bare Co(0001), S atom (bonded to H and C, and to 2 Co of the surface) of intact adsorbed PhSH, coverage 1.19 per nm²
functional: PBEsol ΔSCF on r²SCAN+rVV10 geometries
remark: its lab check passed, but had no case like this; at best metastable, as a reacted form is lower
binding energy of the S 2p3/2 photoemission line (zero at the Fermi level, calibrated using one measured line): 163.94 eV

HfN (hafnium nitride) (Fm-3m), substitutional Cu on the Hf site at the coherent (111) twin boundary with the mirror plane on the cation layer
functional: r2SCAN
remark: not checked against measurements; the reference site may not be converged; a lower structure may be missing
segregation energy at the site closest to the fault plane (negative = bound): 0.988 eV
segregation energy at the lowest-energy site near the fault (negative = bound): 0.119 eV
change in fault energy per 1% of sites, estimated for a dilute random solid solution: 21.5 mJ/m²

tetragonal strontium titanate, gold substitutional on titanium (Au_Ti), charge 0, spin 1/2, about C1 symmetry, nucleus: O with 1 Au at 1.98 Å, 1 Ti at 2.00 Å and 3 Sr at 2.59 to 2.84 Å, 1.98 Å from the atom with the most spin, mean of 2 alike
functional: HSE06
remark: this charge is never the stable one; some of the distortion may be the host's own
isotropic ¹⁷O HFCC: -12.4 MHz
¹⁷O dipolar hyperfine coupling T (A∥ = a_iso + 2T): -4.91 MHz
¹⁷O nuclear quadrupole coupling e²Qq/h: -9.02 MHz
asymmetry parameter of the electric-field-gradient (EFG) tensor: 0.03
net spin within the atom's Voronoi cell: 0.025 electrons
s contribution to the site's PAW-sphere spin magnetisation: 0.002 electrons

H2* dissociation to 2 H* on Ir(211) pre-covered with 14.6 F atoms/nm², 1.09 nm² cell
functional: harmonic transition-state theory on r²SCAN+rVV10//rev-vdW-DF2
remark: the same calculation in rev-vdW-DF2 missed its lab check on clean surfaces' barriers; the layer has a lower arrangement that the search missed; the layer rearranges into a higher form than its reference, and a lower one may exist; getting through the layer probably has a higher barrier
base-10 logarithm of the forward reaction rate constant in s⁻¹ at 200 °C: 11.5
base-10 logarithm of the forward reaction rate constant in s⁻¹ at 300 °C: 11.2
base-10 logarithm of the forward reaction rate constant in s⁻¹ at 400 °C: 10.9
log10 of the reactive sticking coefficient at 300 °C, neglecting site blocking by the layer: -0.4

monoclinic ZrO2 (P21/c), Cl on O's site next to Mg on Zr's site, in its lowest form at each charge
functional: DD-r²SCAN
remark: not checked against measurements
minimum eigenvalue of the elastic dipole tensor P(q = -1), electron chemical potential at the VBM (positive for a defect that expands the host): -0.1 eV
intermediate principal value of the elastic dipole tensor (positive = expansive) for charge state -1, Fermi level at the VBM: 12.7 eV
maximum principal elastic dipole, charge -1, EF − E_VBM = 0 (positive for expansion): 16.4 eV

the reaction Ru(hfac)2(CO)2(g) + 11 HCHO(g) → Ru(s) + 3 C2H4(g) + 17 CO(g) + 12 HF(g), hfac: hexafluoroacetylacetonate
functional: r²SCAN+rVV10//rev-vdW-DF2
remark: this method missed its lab check, putting depositions too far uphill
electronic contribution to the reaction energy: 6.31 eV
ΔrG at 200 °C, pi = 1 bar for every gas: -9.39 eV
ΔrG at 300 °C, pi = 1 bar for every gas: -12.45 eV
ΔrG at 400 °C, pi = 1 bar for every gas: -15.49 eV

HfSiO4 (I41/amd), Mn on Hf's site, net spin 3 μB at charge 0 and 4 μB at charge -1
functional: HSE06
remark: such energies were too low in their lab check
Eem^vert (e⁻ capture, initial q = 0): 4.55 eV
vertical defect-to-conduction-band transition energy, initial charge -1: 7.15 eV
vertical emission energy for recombination of a valence band hole with the defect in charge state -1: 0.09 eV
vertical absorption energy for exciting a valence band electron to the defect at charge 0: 2.69 eV

a-InGaO (In:Ga = 3:1), In atom (bonded to 6 O; 2.76 Å from the defect) at interstitial H (charge -1; as a hydroxyl; nearest metals Ga at 2.7 Å, Ga at 2.7 Å, In at 2.8 Å, In at 2.8 Å and Ga at 3.2 Å)
functional: LAK on r²SCAN geometries
remark: such values missed their lab check, which had only other elements; a learned potential made the glass; metals trap two of the electrons, and in HSE06 such forms are almost never as stable as charge +1; includes a lasting rearrangement of the glass
¹¹⁵In NQCC (C_Q): -195 MHz

FE Hf0.5Zr0.5O2(001) (Pca2_1) between Si-terminated CoSi2(001) plates with no voltage across them, 8 cation planes thick, ordered alloy, fluorite-type CoSi2 strained to fit the film, abrupt single-domain model, polarization counted from cubic fluorite, with 1/2 O removed for each outermost cation at its top interface, polarized away from the top interface, at the interface that the polarization points toward
functional: r²SCAN+rVV10
remark: not checked against measurements; the electrode is strained by up to 5.1%
number of contacts from film Zr to electrode Si, normalized by interface area: 15.1 per nm²
d_min(Zr_film–Si_electrode): 2.83 Å
average Zr(film)–Si(electrode) bond length: 2.93 Å

amorphous In-Zn oxide (In:Zn = 2:1), In atom (bonded to 6 O at 2.11 to 2.25 Å), defect-free, quenched sample 7
functional: HSE06 on r²SCAN geometries
remark: such values missed their lab check, which had only other elements; a learned potential made the glass
¹¹⁵In NQCC (C_Q): 126 MHz

hydroxylated α-Al2O3(1-102) surface with 4.1 terminal and 4.1 bridging OH groups per nm², surface O atom (bonded to 3 Al, and to Al of the adsorbate; 1.2 Å below the adsorbate-free surface's top heavy atom) beside reacted AlMe3 (split into C2H6Al (on Al and O) and CH3 (on Al)), coverage 0.82 per nm²
functional: HSE06 ΔSCF on r²SCAN+rVV10 geometries
remark: its lab check passed, but had no case like this; other products may be lower
O 1s core ionization energy (relative to the vacuum level of the surface with no adsorbate, calibrated using one experimental peak): 536.07 eV
EB(O 1s) − EB(substrate O 1s): 0.31 eV

rhombohedral LaAlO3 (R-3c), Ni on Al's site, in its lowest form at each charge
functional: HSE06
remark: rough, as the host's stress is far from linear; the supercell may bias an open shell's anisotropy; not checked against measurements
lowest eigenvalue of the elastic dipole tensor in charge state 0 (positive for lattice expansion): 0.6 eV
middle principal value of the elastic dipole tensor Pij at q = 0 (positive = expands the crystal): 2.2 eV
highest principal component of the elastic dipole tensor, P_max (charge state 0, positive for expansion of the host): 5.5 eV

SiCH3 on Si-terminated NiSi2(111) with a preadsorbed CH3 density of 5.2 × 10¹⁴ cm⁻², 1.15 nm² cell
functional: RPBE//rev-vdW-DF2
remark: the same calculation in rev-vdW-DF2 missed its lab check on clean surfaces
ΔEf (vs. CH4(g), SiH4(g), H2(g)): 0.88 eV
adsorption energy penalty vs. the clean surface (positive = weaker binding): 0.39 eV

quartz (silica) (P3221), nitrogen–sodium defect pair (N_O–Na_i), charge -1, spin 1/2, about C1 symmetry, nucleus: Na with 3 O at 2.25 to 2.27 Å and 1 N at 2.28 Å, part of the defect, 2.8 Å from the atom with the most spin
functional: PBEsol on HSE06 geometries
remark: this charge is never the stable one
CQ(²³Na): -4.39 MHz
net spin within the atom's Voronoi cell: 0.120 electrons

bilayer of GaSe-type Ga2SSe (S-Ga-Ga-Se from the bottom) on PtSe2 with its upper layer shifted 5/12 of the cell's long diagonal from AbC CbbC stacking, sites lettered from the bottom, anions in capitals, strained to a common lattice, AbC AccA is at 1/3
functional: r²SCAN+rVV10
remark: not checked against measurements
energy relative to AbC AccA stacking: 9.02 meV per unit cell
vertical distance between the nearest atomic planes of adjacent layers: 3.218 Å
out-of-plane potential difference (top minus bottom, in vacuum): 343.3 mV

Si vacancy near the SiO2/Si0.75Ge0.25(110) interface (Si0.75Ge0.25 strained to Si), 8.7 Å into the Si0.75Ge0.25 from interface 1, at a site bonded to 4 Si
functional: HSE06
remark: one site in one model; this method missed its lab check
isotropic hyperfine coupling constant A_iso of the 29Si nucleus with the most spin density, charge state +1: -278.0 MHz

GaP (gallium phosphide), nitrogen–hydrogen defect pair (N_P–H_i), charge 0, spin 1/2, about C3v symmetry, nucleus: N with 1 H at 1.04 Å and 3 Ga at 2.03 Å, part of the defect, 3.16 Å from the atom with the most spin
functional: HSE06
¹⁴N A-tensor eigenvalue of smallest magnitude: 52.6 MHz
¹⁴N A-tensor eigenvalue of intermediate magnitude: 52.6 MHz
largest-magnitude principal value of the ¹⁴N hyperfine tensor: 65.5 MHz
core spin-polarisation contribution to the ¹⁴N Fermi contact term: -3.23 MHz

uncovered monoclinic HfO2 (001), etch step Cl2(g) → Cl (on 1 Hf and 1 O) + Cl (on 2 Hf), with the surface's Hf-O formed, and Hf-O parted (Cl2 breaking its Cl-Cl bond), 1.06 nm² cell
functional: HSE06-D3(BJ)//r²SCAN+rVV10
remark: not checked against measurements; a barrierless path may exist; a higher saddle may lie on the way; the saddle covers only a later part of the step; the saddle may be that of another motion; the surface is metastable, as it has a lower form
forward activation energy, relative to the initial state (IS): 0.00 eV
transition-state energy vs. reactants at infinite separation: -1.55 eV
overall barrier (largest rise from any state to a later one): 0.00 eV

NH3* → NH2* + H* on Rh(111) precovered with 9.9 CO/nm², 1.01 nm² cell
functional: harmonic transition-state theory on RPBE//rev-vdW-DF2
base-10 logarithm of the forward reaction rate constant in s⁻¹ at 200 °C: -6.0
base-10 logarithm of the forward reaction rate constant in s⁻¹ at 300 °C: -2.6
base-10 logarithm of the forward reaction rate constant in s⁻¹ at 400 °C: -0.2
lg(k_rev/s⁻¹) at 300 °C, site-normalised, unit coverages: 5.9
log10 of the reactive sticking coefficient at 300 °C, neglecting site blocking by the layer: -15.2

gaseous InMe3(OH2), name: aquatrimethylindium
functional: G0W0@ωB97X-D3(BJ)//ωB97X-D3(BJ)
remark: not checked against measurements
binding energy of occupied level 2 counted down from the HOMO, degenerate levels counted once: 11.9 eV
binding energy of occupied level 3 counted down from the HOMO, degenerate levels counted once: 13.3 eV
binding energy of occupied level 4 counted down from the HOMO, degenerate levels counted once: 13.5 eV
binding energy of occupied level 5 counted down from the HOMO, degenerate levels counted once: 14.3 eV
binding energy of occupied level 6 counted down from the HOMO, degenerate levels counted once: 16.2 eV
binding energy of occupied level 7 counted down from the HOMO, degenerate levels counted once: 20.0 eV

bare GaN(10-10), O atom (in C6O5W; bonded to C, and to Ga of the surface; O-C 1.27 Å, O-surface Ga 2.03 Å) of reacted W(CO)6 (split into C6O5W (on Ga and N) and O (on Ga)), coverage 1.01 per nm²
functional: r²SCAN ΔSCF on r²SCAN+rVV10 geometries
remark: its lab check passed, but had no case like this; other products may be lower
O 1s core ionization energy (relative to the vacuum level of the surface with no adsorbate, calibrated using one experimental peak): 536.71 eV

NH3-assisted Ge-Si hydrolysis step in aqueous etching of SiGe (modeled by the GeH3-SiH3 cluster), 3 further explicit waters, etchant at 1 mol/L, direct path with no adduct
functional: ωB97M-V/C-PCM//B3LYP-D4
remark: this method missed its lab check; rough, as its top isn't a saddle; ωB97M-V's barriers for Ge and SiGe are far above those from measured etch rates
largest free energy barrier at 25 °C measured from the reactants or any preceding minimum: 156.6 kJ/mol
log10 of the per-bond transition state theory rate in s⁻¹ at 25 °C in 1 M etchant: -14.6

reaction NiCp2* → Ni(cyclo[CCHCHCHCH])(Cp)* + H* on Ni/Si-terminated NiSi(111) precovered with 7.8 Ni per nm², 1.54 nm² cell
functional: rev-vdW-DF2
remark: this method missed its lab check on clean surfaces' barriers; an adsorbate's ring lies on the surface, and has nearly left its metal; the barrier may be far too high, as the path may not begin at the reactant's lowest pose
Ea from the adsorbed reactant: 1.32 eV

gaseous phosphoryl chloride (POCl3), P atom (bonded to O and 3 Cl), isolated molecule
functional: all-electron r²SCAN ΔSCF on r²SCAN+rVV10 geometries
ΔBE(P 2p3/2) vs. gas-phase PH3 (reference P bonded to 3 H): 3.74 eV